{"compound": "ZrSn3C4", "space_group": "P-43m", "system": "+1.5% uniaxial strain along [001]", "method": "SevenNet-0 (machine-learned potential)", "mean atomic volume [Å³ per atom]": 16.5}
{"compound": "rubidium gold selenide (RbAuSe)", "space_group": "Cmcm, orthorhombic", "system": "+1.5% shear deformation between [001] and [010]", "method": "GGA-PBEsol", "remark": "doubtful: it relaxed to a cell whose proportions differ from the given one's by over 8%", "strain energy [meV atom⁻¹]": 0.382, "shear stress component [GPa]": 0.262}
{"compound": "lanthanum ruthenium scandium oxide (La2RuScO6)", "space_group": "P4/mmm, tetragonal", "system": "pressure: 3 GPa", "method": "LAK", "DOS within ~0.2 eV of EF [states/eV per atom]": 0.194, "near-EF spin polarization [%]": -98.88}
{"compound": "Fe2CsSiAs", "space_group": "I4mm, tetragonal", "system": "biaxial ε∥ = +1.5%, (001) plane", "method": "GGA-PBE", "DOS within ~0.2 eV of EF [states/eV per atom]": 0.890, "near-EF spin polarization [%]": -70.61, "maximum spin magnetic moment on a single atom [μ_B]": 1.316}
{"compound": "ordered HfSn0.5Si0.5O4", "space_group": "I-4m2, tetragonal", "system": "+2.4% strain along [110], no Poisson relaxation", "method": "GGA-PBE", "remark": "doubtful", "strain energy [meV atom⁻¹]": 5.214}
{"compound": "MoReS2Se2", "space_group": "P3m1", "method": "r²SCAN+D3(BJ)", "density [g cm⁻³]": 7.364, "avg. NN distance rNN [angstrom]": 2.436, "lattice parameter a [angstrom]": 3.235, "lattice constant c [angstrom]": 12.55, "average Mo-site bond length (6 nearest neighbors) [angstrom]": 2.466}
{"compound": "alpha-ZrSi", "space_group": "Pnma, orthorhombic", "method": "PBE+D2", "DOS within ~0.2 eV of EF [states/eV per atom]": 0.266}
{"compound": "CuPt-type In0.5Ga0.5P", "system": "pressure: 1.5 GPa", "method": "AM05", "wavenumber of the lowest-lying optical phonon at the Brillouin zone centre (negative if imaginary) [cm^-1]": 63.74}
{"compound": "ordered Sn0.5Ge0.1Si0.4", "space_group": "Imm2, orthorhombic", "method": "r²SCAN", "remark": "doubtful: it includes the strain energy of another functional's geometry", "ΔEf [eV/atom]": 0.13}
{"compound": "KSbO3", "space_group": "R-3, rhombohedral", "method": "B3LYP", "calculated direct gap Eg,dir [eV]": 5.057}
{"compound": "Na3OCl", "space_group": "Pm-3m, cubic", "system": "biaxial ε∥ = +2%, (111) plane", "method": "DFT-LDA", "calculated E_gap [eV]": 2.17}
{"compound": "Ga5P3As2", "space_group": "I-4m2", "method": "PET-OMAD-S+D3(BJ) (machine-learned potential)", "ΔEf [eV/atom]": -0.33}
{"compound": "indium manganese iron oxide (In2MnFeO6)", "space_group": "R3, rhombohedral", "system": "fixed Bi2MnFeO6 cell", "method": "GGA-PBE", "avg. NN distance rNN [angstrom]": 2.070, "average In-site bond length (6 nearest neighbors) [angstrom]": 2.273}
{"compound": "strontium rhenium hydride (Sr3ReH7)", "space_group": "P6_3/mmc, hexagonal", "system": "+3% strain along [0001], no Poisson relaxation", "method": "GGA-PBEsol", "electron effective mass [mₑ]": 0.99}
{"compound": "Ge5SiN8", "space_group": "R-3m", "method": "SevenNet-l3i5+D3(BJ) (machine-learned potential)", "mean atomic volume [Å³ per atom]": 9.8}
{"compound": "ordered CdSe0.5Te0.5", "space_group": "P3m1, trigonal", "system": "biaxial ε∥ = -0.5%, (11-20) plane", "method": "PET-MAD-S 1.6 (machine-learned potential)", "wavenumber of the lowest-lying optical phonon at the Brillouin zone centre (negative if imaginary) [cm^-1]": 27.94}